Simulation summary

Compound, Symmetry, Case, Theory, Remark, Quadrupole coupling eQVzz/h of ⁹¹Zr [MHz]
m-zirconia, -, "complex of an O vacancy defect and an O vacancy defect (Vac_O–Vac_O), charge +1, spin 1/2, on the O site with 4 Zr at a mean 2.21 Å and the O site with 3 Zr at a mean 2.09 Å, about C1 symmetry, nucleus: Zr with 7 O at 2.05 to 2.28 Å, 6.3 Å from the atom with the most spin", DD-PBE0 on HSE06 geometries, "not checked against measurements; the sign means little, as η is near 1", 27.0
HZO, Pc, "complex of an Al atom occupying a Hf lattice site and an O vacancy defect (Al_Hf–Vac_O), polar orthorhombic phase, Hf and Zr in alternate (001) planes, charge 0, spin 1/2, on the O site with 2 Hf and 2 Zr at a mean 2.19 Å, about C1 symmetry, nucleus: Zr with 6 O at 2.04 to 2.28 Å, 3.45 Å from the atom with the most spin", DD-PBE0 on HSE06 geometries, not checked against measurements, 48.6